First-principles data

formula; symmetry; system; method; remark; result
Ca2Zn2In; Immm; -; GGA-PBEsol; without LO-TO splitting; highest Γ-point phonon frequency 196 cm^-1
CaCoF6; R-3m; on the lattice of BaCoF6; HSE; -; calculated band gap 2.68 eV
TiMoCAs; P-6m2; on the lattice of TiNbCAs; rVV10; -; electronic DOS in a window of about ±0.2 eV centered on the Fermi energy 0.501 states/eV per atom
V2GeN; P63/mmc; on the lattice of Ti2GeN; r2SCAN+SOC; -; electronic DOS in a window of about ±0.2 eV centered on the Fermi energy 0.976 states/eV per atom
In2SeS; P2/m; -; vdW-DF-C09; -; volume 27.9 Å³ per atom
Sr4Bi2O; I4/mmm; -; HSE12+SOC; -; volume 31.4 Å³ per atom
CaMgGa3; I-4m2; -; PET-OMat-S (machine-learned potential); -; lowest q = 0 optical phonon frequency ν_opt (minus sign if imaginary) 82.99 cm^-1
BaSrF2; R-3m; +1.5% biaxial strain in the (0001) plane; GGA-PBEsol; -; volume 28.0 Å³ per atom
Sc8Zr2MgZn; I4/mmm; -; HSEsol; -; calculated band gap 0.00 eV
Fr2AgGaF6; Fm-3m; -0.75% biaxial strain in the (111) plane; HSE03; -; lowest q = 0 optical phonon frequency ν_opt (minus sign if imaginary) 56.74 cm^-1
Cu2InAlTe2Se2; P1; -; LDA; -; directional harmonic mean hole mass ⟨1/mh*⟩⁻¹ 0.158 m_0
ScPbIO6; P312; -; GGA-PBEsol; without LO-TO splitting; highest Γ-point phonon frequency 657 cm^-1
SnGeO4; Pmmm; +4.5% uniaxial strain along [100]; MACE-MPA-0 (machine-learned potential); -; volume 11.4 Å³ per atom
Zn6TiO8; Fm-3m; -; GGA-PBEsol; without LO-TO splitting; highest Γ-point phonon frequency 611 cm^-1
Cd2Hg2ZnSe5; Cm; -1.5% biaxial strain in the (001) plane; LC-ωPBE; -; "calculated smallest direct gap 5.347 eV; E_strain 2.872 meV atom⁻¹; average in-plane stress (σxx + σyy)/2 (tensile > 0) -1.146 GPa"
RbMgBiCl6; P312; -; GGA-PBEsol; -; formation enthalpy -1.59 eV atom⁻¹
B4PNSb2; R3m; -; PET-OMAD-S (machine-learned potential); -; formation enthalpy 0.39 eV atom⁻¹
NiAuSn; I4/mmm; -; HSE12s; -; electronic DOS in a window of about ±0.2 eV centered on the Fermi energy 0.415 states/eV per atom
ZnH4O2Br2; C2/m; -; GGA-PBEsol; -; mean bond length between the Zn site and its 2 nearest neighbours 2.024 Å
Mg2B3; C2/m; -; RPA@r2SCAN; doubtful: it includes the strain energy of another functional's geometry; formation enthalpy 0.52 eV atom⁻¹
Cs2CaH2F2; I4/mmm; at 1 GPa; PBE0+SOC; -; calculated band gap 5.29 eV
CdSnZn2Te4; I-4; -0.75% uniaxial strain along [001]; GW (G0W0@HSE06); -; calculated smallest direct gap 2.046 eV
IrPt2Sn; P4/mmm; -; LDA; -; formation enthalpy -0.25 eV atom⁻¹
Pt2Ge2TeS; P21; at 10 GPa; vdW-DF3-opt2; -; calculated smallest direct gap 0.838 eV